According to r2SCAN+rVV10, ferroelectric orthorhombic (Pca2_1) ZrO2 with 3.12% uncompensated oxygen vacancies (per O site) ((111)-oriented film, 0% biaxial strain, Zr32O62 supercell) has a d_polar, anion average, referenced to fluorite sites of 0.307 Å.
According to r2SCAN+rVV10, polar orthorhombic HfO2 (space group 29) with cation-site Sr at 6.25% and compensating O vacancies on 3.12% of the O sublattice ((111) film, ε_xx = ε_yy = -2%, single SQS cell (Hf30Sr2O62)) has a d_polar, anion average, referenced to fluorite sites of 0.278 Å.